DFT results

Crystal, Space group, Functional, Result
Ba2HfSe4, I4/mmm, MACE-MPA-0 (machine-learned potential), stiffness matrix element C44 19.38 GPa; maximum zone-centre phonon frequency ω_max of the modelled cell 260.8 1/cm; Poisson's ratio (Hill) 0.290; polycrystalline longitudinal sound velocity 3.735 km s⁻¹; shear sound speed (polycrystalline) 2.031 km s⁻¹; elastic Debye temperature θ_D 213.4 K
Cs2YScS4, P-3m1, SevenNet-l3i5 (machine-learned potential), stiffness matrix element C44 20.76 GPa; Poisson's ratio (Hill) 0.269; polycrystalline longitudinal sound velocity 4.315 km s⁻¹; shear sound speed (polycrystalline) 2.425 km s⁻¹; elastic Debye temperature θ_D 265.2 K